{"formula": "aqueous conversion of [In(C2H4NO2)(H2O)4]²⁺ (octahedral, singlet, ligand bound by 1 amine N and 1 carboxyl O) to [In(C2H5NO2)(OH)(H2O)4]²⁺ (octahedral, singlet, ligand bound by 1 carboxyl O, protonated at amine N)", "case": "balanced by liquid water; ligand, in any protonation state: glycinate", "xc": "LC-ωPBE-D3(BJ)/SMD//B3LYP-D4 with no outer waters", "remark": "not checked against measurements", "ΔG°(25 °C) [kJ mol⁻¹]": 20.4}
{"formula": "reaction Ru(C6H6)(chd)* → Ru(cyclo[CCHCHCHCHCH])(chd)* + H* on Ru(0001) precovered with 1.3 chd per nm²", "case": "1.59 nm² cell, chd: 1,3-cyclohexadiene", "xc": "optB88-vdW//rev-vdW-DF2", "remark": "the same calculation in rev-vdW-DF2 missed its lab check on clean surfaces' barriers; the search may have missed a lower arrangement of the layer", "Ea from the adsorbed reactant [eV]": 0.60, "ΔETS relative to the clean surface (gas-phase reference for both) [eV]": 0.33}
{"formula": "methylated amorphous SiO2 (a model of SiOCH), with 2.8 Si-CH3 and 1.4 OH per nm²", "case": "reaction O-H* + Ru(PhEt)(Et-chd) → O-Ru(PhEt)(Et-chd·H)* (Ru(PhEt)(Et-chd) = (1-ethyl-1,4-cyclohexadiene)(ethylbenzene)ruthenium) at a full inhibitor layer of acetic acid (bound by AcOH + OH* → C2H3O2* + H2O; 0.7 per nm²), 1.45 nm² cell", "xc": "ωB97M-V//r2SCAN+rVV10", "remark": "not checked against measurements; one patch of a glass that a learned potential made; the slab may have a lower form", "transition-state level, with the zero of energy at the separated reactants [eV]": 1.04, "transition-state destabilization by the inhibitor (positive if raised), inhibited minus uninhibited surface at their respective best sites [eV]": 0.55, "E(adsorbed products) − E(separated reactants) [eV]": 0.05}
{"formula": "clean Cu(111)", "case": "reaction Zr(NMe2)4 → Zr(NMe2)3* + NMe2* (Zr(NMe2)4 = tetrakis(dimethylamido)zirconium) at a full inhibitor layer of acetic acid (bound by AcOH → C2H3O2* + ½ H2; 6.7 per nm²), supercell area of 1.48 nm²", "xc": "r2SCAN+rVV10", "remark": "an unconfirmed saddle; the inhibitors move aside, over an unknown barrier", "d(Zr–N) of the reacting pair at the TS [Å]": 3.58, "d(Zr–Cu) of the reacting pair at the TS [Å]": 3.80, "d(N–Cu) of the reacting pair at the TS [Å]": 2.41}
{"formula": "conversion of adsorbed TiBr₄ and adsorbed SiH₃ into adsorbed TiBr₃ and adsorbed SiH₃Br on Si-terminated C54-TiSi₂(111)", "xc": "r2SCAN+rVV10//rev-vdW-DF2", "remark": "this method puts whole depositions too far uphill; a pose with a barely broken bond is lower", "reaction energy with each species adsorbed separately [eV]": 0.37}
{"formula": "In-Ga-Zn oxide (amorphous, 3:1:1 metal atomic ratio)", "case": "O atom (bonded to 3 In and 1 Ga; 3.36 Å from the defect) at interstitial H (charge +1; as a hydroxyl; nearest metals In at 2.4 Å, In at 2.8 Å, Zn at 2.8 Å, In at 2.8 Å and In at 2.9 Å)", "xc": "HSE06 on r2SCAN geometries", "remark": "such values missed their lab check; a learned potential made the glass", "¹⁷O QCC (C_Q) [MHz]": 1.73}
{"formula": "reaction Al(CH3CH(CH2)CH3)I2* → Al(CH3CH(CH2)CH3)I* + I* on Al-terminated θ-CuAl2(001)", "xc": "harmonic transition-state theory on optB88-vdW//rev-vdW-DF2", "remark": "the same calculation in rev-vdW-DF2 missed its lab check on barriers", "log10 k_fwd (s⁻¹) at 200 °C": 10.8, "log10 k_fwd (s⁻¹) at 300 °C": 11.2, "log10 k_fwd (s⁻¹) at 400 °C": 11.4, "base-10 logarithm of the per-site reverse rate constant in s⁻¹ at 300 °C and unit coverages": 12.1, "log10 of the reactive sticking coefficient at 300 °C": 0.0}
{"formula": "Nb", "sg": "Im3̄m", "case": "freestanding 1.16 nm thick membrane with (100) surface orientation, made, 7-layer slab", "xc": "RPBE on rescaled r2SCAN geometries", "remark": "this method missed its lab check on elements' work functions", "electron work function [eV]": 3.36}
{"formula": "the gas-phase abstraction SiHCl3 + O → SiCl3 + OH", "xc": "transition-state theory with Eckart tunneling on r2SCAN-D4//ωB97X-D3(BJ)", "log₁₀[k∞(100 °C)/(cm³ molec⁻¹ s⁻¹)]": -9.3, "log₁₀[k∞(200 °C)/(cm³ molec⁻¹ s⁻¹)]": -9.3, "log₁₀[k∞(300 °C)/(cm³ molec⁻¹ s⁻¹)]": -9.4, "log₁₀[k∞(400 °C)/(cm³ molec⁻¹ s⁻¹)]": -9.5}
{"formula": "the aqueous conversion of [Zn(NCS)(H2O)5]⁺ (octahedral, singlet, ligand bound by 1 N) to [Zn(NCS)(H2O)3]⁺ (tetrahedral, singlet, ligand bound by 1 N)", "case": "balanced by liquid water; ligand, in any protonation state: thiocyanate", "xc": "PBE0-D3(BJ)/SMD//B3LYP-D4 with no outer waters", "remark": "not checked against measurements", "ΔG°(25 °C) [kJ mol⁻¹]": 5.7}
{"formula": "NTa₂", "sg": "P3̄1m", "case": "silicon on the tantalum site, chemical-potential range limited by precipitation of the pure elements or by vacancies forming spontaneously, without other compounds as competing phases", "xc": "optB86b-vdW on r2SCAN geometries", "remark": "not checked against measurements", "solution energy of Si under Ta-rich conditions, relative to bulk Si [eV]": 2.92, "solution energy of Si under N-rich conditions, relative to bulk Si [eV]": 1.37}
{"formula": "a-InGaZnO₄ model prepared by cooling at 3 K/ps", "case": "H atom (neighbours Zn at 1.69 Å (which has 3 O), In at 2.00 Å (4 O); nearest O at 2.72 and 2.73 Å) at an O vacancy holding one H (charge +1; as H on metal; the missing O was bonded to 1 In, 1 Ga and 1 Zn; nearest metals In at 1.7 Å, Ga at 2.1 Å, Zn at 2.2 Å, Zn at 2.8 Å and Ga at 3.0 Å)", "xc": "HSE06 on r2SCAN geometries", "remark": "such values missed their lab check, which had only other elements; a learned potential made the glass; the sign means little, as η is near 1", "²H quadrupole coupling constant C_Q [MHz]": -0.037, "electric field gradient asymmetry parameter": 0.91}
{"formula": "gas-phase dissociative ionization e⁻ + RhCp(CO)(PH3) → Rh(CO)(PH3)⁺ + Cp + 2 e⁻", "xc": "PBE0-D3(BJ)//ωB97X-D3(BJ)", "remark": "not checked against measurements; a ground state's spin is unsure", "reaction threshold energy from thermochemistry at 0 K [eV]": 10.53}
{"formula": "amorphous HfO2 with 6.7 OH per nm²", "case": "tetrakis(dimethylamido)hafnium adsorbed on a full inhibitor layer of methoxytrimethylsilane (bound by SiMe3(OMe) + H* → SiC3H9* + CH4O; 2.5 per nm²), less one molecule per cell,, 1.19 nm² cell, gas at 10 Pa", "xc": "transition-state theory on HSE06-D3(BJ)//r2SCAN+rVV10", "remark": "not checked against measurements; one patch of a glass that a learned potential made; with estimated vibrations", "log10 θ_mol,eq (fractional, non-reactive) at 250 °C": -4.6}
{"formula": "F on O's site in amorphous In-Ga oxide (In:Ga = 2:1)", "case": "at an O site originally bonded to Ga at 1.90 Å, In at 2.14 Å, In at 2.20 Å, In at 2.43 Å, Fermi level at the conduction band minimum, against ½F2 and ½O2", "xc": "HISS", "remark": "a learned potential made the glass; not checked against measurements; one site in one model", "E_f (q = +1) [eV]": -0.93}
{"formula": "monoclinic O₂Zr", "case": "iron on the zirconium site, charge -1, spin 5/2, about C1 symmetry, nucleus: O with 3 Zr at 2.12 to 2.20 Å and 1 Fe at 2.34 Å, 2.34 Å from the atom with the most spin", "xc": "r2SCAN on HSE06 geometries", "remark": "in a test radical the isotropic part was over 25% off the all-electron value", "isotropic ¹⁷O HFCC [MHz]": -7.07, "anisotropic ¹⁷O hyperfine coupling constant b (A∥ = a + 2b) [MHz]": -1.82}